DFT results

Task: estimate the phonons alone in r²SCAN, at 300 K result for Ti2Ag5B2 (space group P-3m1) (spin-orbit: if heavy).
Answer: resistivity due to phonon scattering at room temperature, calculated with the r2SCAN functional and any correction for spin-orbit interaction 7.00 uOhm cm and r2SCAN electron mean free path at room temperature, including any spin-orbit correction 24.6 nm